Computed values

tetragonal AgCu₄ [I4/m] by r2SCAN meta-GGA → density 9.477 g/cm^3, average nearest-neighbor distance 2.550 Å, unit cell dimension a 5.880 Å, c 3.669 Å, mean distance between the copper site and the 12 closest atoms 2.614 Å
Rb3KIn4Bi4H4 [R3m] by PET-OMAD-S (machine-learned potential) → elastic stiffness c44 8.53 GPa, ν (Hill average) 0.273, longitudinal sound velocity vl (polycrystalline) 2.485 km s⁻¹, shear sound speed (polycrystalline) 1.388 km s⁻¹, θD from the mean sound velocity 146.6 K